## single interstitial Sb atom in a-Ru₈₀P₂₀, inserted into the largest voids, then relaxed, average over sites
RPBE on r2SCAN geometries results
remark: not checked against measurements; a learned potential made the glass; other atoms move most in some hops
solution energy at the easiest hop's saddle (against bulk Sb): 2.33 eV

## amorphous In-Ga oxide (In:Ga = 1:5), O atom (neighbours Ga at 1.83 Å (which has 3 O), Ga at 1.87 Å (4 O), In at 2.22 Å (5 O); 2.12 Å from the defect) at an O vacancy holding one H (charge +1; as H on metal; the missing O was bonded to 1 In and 2 Ga; nearest metals Ga at 1.6 Å, Ga at 2.0 Å, In at 2.5 Å, Ga at 3.3 Å and Ga at 3.6 Å)
LAK on r2SCAN geometries results
remark: such values missed their lab check; a learned potential made the glass
quadrupole coupling C_Q of ¹⁷O: 6.07 MHz
field-gradient asymmetry η: 0.36

## inward diffusion of N at the Rh(100) surface, the most weakly bound atom of an adsorbed layer of 5.2 N atoms/nm² (3 per cell), with the others left on the surface, from its most stable site up to 2.15 Å deep to that 2.15 to 4.3 Å deep
r2SCAN+rVV10 on rescaled rev-vdW-DF2 geometries results
remark: not checked against measurements
overall barrier (without zero-point energy): 1.99 eV

## Ge(100)-(2×1), with one H on each dimer atom, after adsorbing 6.3 O per nm², 1.28 nm² cell
r2SCAN+rVV10 results
remark: a rebuilt layer, which a real surface needn't reach
mean Bader charge (added O bonded to 1 Ge and 1 H): -1.22 e
mean O-Ge bond length (added O bonded to 1 Ge and 1 H): 1.779 Å
mean O-H bond length (added O bonded to 1 Ge and 1 H): 0.970 Å

## HfZrO4 in Pc, N on O's site next to Y on Zr's site, polar orthorhombic phase, Hf and Zr in alternate (001) planes, charge 0, on the O site with 2 Hf at 2.04 to 2.13 Å and 1 Zr at 2.17 Å, atom: N with 1 O at 1.55 Å, 2 Hf at 2.13 to 2.14 Å, 1 Y at 2.41 Å and 1 Zr at 2.83 Å, part of the defect
r2SCAN ΔSCF results
remark: such values missed their lab check
core-level N 1s binding-energy shift (relative to N on O's site at charge -1): 2.38 eV
initial-state part of the N 1s shift (relative to N on O's site at charge -1): 2.05 eV
final-state (screening) part of the N 1s shift (relative to N on O's site at charge -1): 0.33 eV

## monoclinic HfO₂, Ba replacing Hf neighboring S replacing O, charge +4, at a 3-fold site of O, C1 symmetry, local vibrational mode: the 2nd highest of 3, mainly a stretch of O-S
DFT-r2SCAN results
remark: its lab check passed, but had no case like this
harmonic wavenumber: 931 cm-1
harmonic wavenumber (³⁴S in place of ³²S at the defect's S): 921 cm-1
harmonic wavenumber (¹⁸O in place of ¹⁶O at an O 1.54 Å from the defect's S): 900 cm-1

## surface reaction SiHCl₃_ad → SiHCl₂_ad + Cl_ad on Si-terminated WSi₂(112) (tetragonal phase) in the presence of 6.4 coadsorbed Br per nm², A = 1.24 nm²
optB88-vdW//rev-vdW-DF2 results
remark: the same calculation in rev-vdW-DF2 missed its lab check on clean surfaces' barriers; the surface itself rearranges; the layer rearranges into a higher form than its reference, and a lower one may exist; the layer has a lower arrangement that the search missed; the barrier may be too high, as the path starts above the reactants' lowest state
reverse activation barrier from the separately adsorbed products: 1.73 eV

## gaseous (CH2SiH2)3, name: 1,3,5-trisilacyclohexane
binary-encounter-Bethe (BEB) theory on G0W0 levels//ωB97X-D3(BJ) results
remark: not checked against measurements
electron-impact ionization rate coefficient (Maxwellian electrons, kT = 2 eV): 4.7e-16 m³/s
electron-impact ionization rate coefficient (Maxwellian electrons, kT = 3 eV): 4.3e-15 m³/s
electron-impact ionization rate coefficient (Maxwellian electrons, kT = 5 eV): 3e-14 m³/s
electron-impact ionization rate coefficient (Maxwellian electrons, kT = 10 eV): 1.6e-13 m³/s

## beta-Si₃N₄, interstitial Fe, charge state +2, 4 unpaired electrons, free-carrier scattering neglected, defect concentration 1 × 10²⁰ cm⁻³
r2SCAN + T-matrix and Boltzmann transport results
remark: this method missed its lab check on dopants that give free carriers; the defect's scattering is probably a little low; leaves out scattering by the defect's spin or reorientation; this method makes the pure crystal's conductivity far too high; rough, as an atom is too loosely held to be harmonic
mean phonon-defect scattering rate (2 THz): 1.2 ns⁻¹
mean phonon-defect scattering rate (3 THz): 9.2 ns⁻¹
mean phonon-defect scattering rate (4 THz): 25 ns⁻¹
mean phonon-defect scattering rate (6 THz): 24 ns⁻¹
mean phonon-defect scattering rate (8 THz): 43 ns⁻¹
mean phonon-defect scattering rate (12 THz): 37 ns⁻¹

## bare W(110), surface W atom (bonded to 10 W, and to C and O of the adsorbate; level with the adsorbate-free surface's top heavy atom; one of 2 alike) beside the adsorbed product of the step Co(C5H5)(CO)* → Co(C5H5)* + CO* (earlier: CoCp(CO)2 dissociates at its bond to CO), coverage 0.88 per nm²
r2SCAN on r2SCAN+rVV10 geometries results
remark: the product may have lower forms
Bader charge of W (ground state): 0.25 e
Bader charge of W (with the core hole, counting its charge): -0.32 e
range of the initial-state W 4f7/2 shifts over the like atoms (highest less lowest): 0.08 eV

## aqueous oxidation of the Ge-Ge bond of Ge(OH)2-Ge on an edge of a ten-atom cage cut from germanium and capped with H, as on a (100) face (a cluster model of germanium) by peracetic acid, 3 extra explicit H2O, [etchant] = 1 M, multistep oxidation pathway
ωB97M-V/SMD//B3LYP-D4 results
remark: this method missed its lab check; probably too high, as this functional overestimates saddles with a long O-O bond
Gibbs energy of the third transition state relative to the separated reactants (2 Ge-O bonds form, Ge-Ge breaks and O-O breaks, 25 °C): 98.2 kJ/mol

## anatase TiO₂:Al,V (1 Al and 1 V at Ti sites, 16-formula-unit cell), most favorable arrangement found, cell and ions relaxed, space group Pm, axes referred to ideal anatase, a ≤ b
PBEsol on r2SCAN+rVV10 geometries results
remark: not checked against measurements
mean Born effective charge of V along a: 6.04 e
mean Born effective charge of V along b: 6.70 e
mean Born effective charge of V along c: 6.56 e
mean Born effective charge of O along a: -3.17 e
mean Born effective charge of O along b: -3.12 e
mean Born effective charge of O along c: -2.79 e

## reaction IrO(Cp)* → Ir(Cp)* + O* on Ir(100)
r2SCAN+rVV10//rev-vdW-DF2 results
remark: the same calculation in rev-vdW-DF2 missed its lab check; an adsorbate's ring lies on the surface, and has nearly left its metal
activation barrier from the adsorbed reactant: 0.53 eV

## tetragonal tantalum phosphide (TaP) in I4₁md, unsupported 1.14-nm-thick nanosheet with (001) faces, made, 8 atomic planes, different top and bottom terminations (top: Ta), ordered array of 9 O adatoms per nm² on the upper surface
DFT-r2SCAN results
remark: not checked against measurements; for the clean film: magnetic here, unlike the bulk, perhaps spuriously
adsorption energy per O atom (against ½ O2, negative if bound, without zero-point energy): -4.69 eV

## amorphous indium gallium oxide with an atomic In:Ga ratio of 2:1, Ga atom (with a share of the trapped electrons; neighbours O at 1.91, 2.01, 2.09 and 2.29 Å; nearest metal Ga at 2.92 Å; 1.55 Å from the defect) at an O vacancy (charge 0; the missing O was bonded to 2 In and 2 Ga; nearest metals Ga at 1.6 Å, In at 2.1 Å, Ga at 2.2 Å, In at 2.4 Å and Ga at 3.4 Å)
DFT-r2SCAN results
remark: a learned potential made the glass; the structure isn't a minimum in HSE06
gain of s electrons in the atom's sphere (relative to the same atom without the defect): 0.11

## amorphous Na₂Si₂O₅ network, one H2 molecule, most favorable site in one cell, center to nearest glass atom 2.57 Å before insertion, shortest contact after insertion 2.51 Å for H–Na
rev-vdW-DF2 on r2SCAN+rVV10 geometries results
remark: not checked against measurements; a learned potential made the glass
solution energy (from the free gas, negative if bound): -0.16 eV

## Al(iPr-amd)(CH₃)₂* → Al(CH₃)₂* + iPr-amd* on Ni₂Al₃(10-11) (Al-terminated), iPr-amd: N,N'-diisopropylacetamidinate
RPBE//rev-vdW-DF2 results
remark: this method puts whole depositions too far uphill
reaction energy (each species adsorbed separately): -1.02 eV

## initially clean Cu₂O(111) with 9.7 adsorbed HCl molecules per nm², removal of one surface atom as H2O(g), cell area 1.24 nm²
RPBE//r2SCAN+rVV10 results
remark: not checked against measurements; a rebuilt layer, which a real surface needn't reach; an upper bound
removal energy (at the easiest site found, with any ligands taken from the surface): 0.21 eV

## AlF₃ in amorphous form, reaction Al* + 3 F* + 2 pyridine(g) → Al vacancy + AlF3(py)2(g) (py = pyridine) at a top Al atom (originally bonded to 5 F), cell area 1.39 nm²
RPBE//r2SCAN+rVV10 results
remark: not checked against measurements; one site of one small amorphous model
overall reaction energy per atom removed: 0.49 eV

## 3-atom Sb cluster on H-covered Si(100)-(2×1), each dimer atom bearing one H
r2SCAN+rVV10 results
remark: this method missed its lab check; reactions weren't searched for, so a lower one may exist
energy of a form that breaks surface bonds, relative to the lowest intact form: -0.88 eV

## interstitial H near the Al₂O₃/Si(001) interface, 3.7 Å into Si from interface 1, upper Si(001)/Al₂O₃ interface, 2 Si bonds at q = +1, 1 Si bonds at q = -1
HISS results
remark: one site in one model; shallow levels aren't counted; its depth differs with its charge
stable charge with the Fermi level at the VBM of Si: 1 e
stable charge with the Fermi level at the CBM of Si: -1 e

## formation of RhH(Me-amd)(CH₃)(CO)₂ from Rh(Me-amd)(CO)₂ and CH₄ by gas-phase oxidative addition, Me-amd: N,N'-dimethylacetamidinate
r2SCAN-D4//ωB97X-D3(BJ) results
remark: the same calculation in ωB97M-V missed its lab check on activation energies
activation enthalpy at 298 K (from separated reactants, singlet path): 148.3 kJ/mol

## fluorinated anatase TiO₂(101), with 5.2 terminal F and 5.2 bridging F per nm², N atom (bonded to 2 C, and to Ti of the surface) of intact adsorbed pyridine, θ = 0.86 nm⁻²
r2SCAN ΔSCF on r2SCAN+rVV10 geometries results
remark: its lab check passed, but had no case like this
core-level N 1s binding energy (from the vacuum level of the adsorbate-free surface, calibrated to one measured line): 406.04 eV

## Ag_3 cluster on α-cristobalite SiO₂(101) (2.4 OSiMe3/nm², 2.4 OH/nm²), minimum-energy configuration found, non-reacted with the surface
r2SCAN+rVV10 results
remark: this method missed its lab check; may include a change of the surface itself; an atom lies within the surface
energy per atom relative to the bulk metal: 1.75 eV
binding energy per atom against free atoms (positive if bound): 1.42 eV